formula & space group & system & theory & remark & result \\
\hline
CuNiSbS$_{3}$ & No. 19 & +0.5% (001) biaxial strain & GGA-PBEsol & - & energy relative to the unstrained cell 0.174 meV/atom; mean in-plane stress, positive in tension 0.432 GPa \\
CaScCu$_{2}$Ge$_{2}$ & No. 164 & - & WC & - & density of states within about 0.2 eV of the Fermi level 0.425 states/eV per atom \\
ZrCoSn & No. 189 & - & OFR2 & - & calculated band gap 0.00 eV \\
Ni$_{2}$AgCuAl$_{6}$ & No. 156 & - & r²SCAN & - & density of states within about 0.2 eV of the Fermi level 0.189 states/eV per atom \\
LuNi$_{2}$TaO$_{6}$ & No. 146 & - & HSE & - & calculated smallest direct gap 4.825 eV; shear modulus (Hill average) 78.77 GPa; Young's modulus (Hill average) 205.8 GPa; elastic constant C11 289.3 GPa; elastic constant C12 138.4 GPa; elastic constant C13 120.9 GPa \\
HfSeTe & No. 156 & - & rVV10 & - & bulk modulus 31 GPa \\
Nb$_{2}$Ru$_{3}$IrCo$_{2}$ & No. 25 & - & GGA-PBEsol & - & volume 13.5 Å³/atom \\
FeRuPt4Ni4 & P4mm & -0.75% biaxial strain in the (110) plane & HSE & - & density of states within about 0.2 eV of the Fermi level 0.403 states/eV per atom; spin polarisation near the Fermi level -8.04 %; largest spin moment on one atom 3.413 μB \\
CsKAu2Cl8 & C2 & +1.5% shear strain between [010] and [001] & r²SCAN & - & calculated band gap 2.18 eV \\
HfV$_{2}$WO$_{10}$ & No. 75 & at 10 gigapascals & GGA-PBEsol & doubtful & hole mass (harmonic mean over directions) 0.565 m_e \\
TaMo$_{3}$ & No. 71 & under uniaxial strain of +2% in the [001] direction & GGA-PBEsol & - & volume 16.0 Å³/atom \\
ZrTiSi2 & Pmm2 & at 6 GPa & SCAN & - & calculated band gap 0.00 eV \\